Calculated properties

According to rev-vdW-DF2//r2SCAN+rVV10, the reaction SiH3Cl(g) → SiH2Cl* + H* (dissociative adsorption) at two bonded surface atoms (bare Ge and bare Ge) on H/Ge(110) surface, H-covered everywhere but the reaction site (surface cell area 1.36 nm²) (remark: not checked against measurements) has an energy of adsorption before reaction, with negative values for bound states of -0.29 eV and an energy of reaction, from isolated reactants to product of -1.27 eV.

According to rev-vdW-DF2//r2SCAN+rVV10, the etch step (*Si)GeCl3 + HF(g) → *SiH + GeCl3F(g) (HF breaking the last Ge-Si back bond) on Si(111) with one H on each top Si atom (surface unit cell of 1.15 nm²) (remark: not checked against measurements) has an energy of adsorption before the reaction step (negative if bound) of -0.24 eV, an energy of reaction between the separated reactants and the separated products of 0.40 eV, a ΔE from separated reactants to adsorbed products, prior to desorption of 0.15 eV and a desorption energy (E$_{des}$) of the gas-phase product of 0.24 eV.

According to r2SCAN+rVV10, the etch step SF6(g) → 2 F (each on 2 Hf) + SF4 (on 1 O) (SF6 breaking its S-F bond) on bare monoclinic HfO2(001) (1.06 nm² cell) (remark: not checked against measurements; the surface is metastable, as it has a lower form) has an energy of adsorption before the reaction step (negative if bound) of -0.45 eV and a reaction energy referenced to the separated reactants of -3.66 eV.

According to HSE06-D3(BJ)//r2SCAN+rVV10, the etch step (*N)3SiF + COF2(g) → (*N)2SiF2 + *N(COF) (COF2 breaking the Si-N back bond) on a-Si$_3$N$_4$ with coverages of 4.3 nm⁻² for F and 4.3 nm⁻² for NH (Si site with initial bond lengths Si-F 1.58 Å and Si-N 1.73, 1.77, 1.80 Å, breaking the 1.77 Å bond, 1.16 nm² cell) (remark: not checked against measurements; one patch of a glass that a learned potential made; one site of one small amorphous model; the surface is metastable, as it has a lower form) has an energy change on adsorption of the intact reactant (negative if bound) of -0.49 eV and a net energy change from non-interacting reactants to product at the preferred site among those tested of -1.31 eV.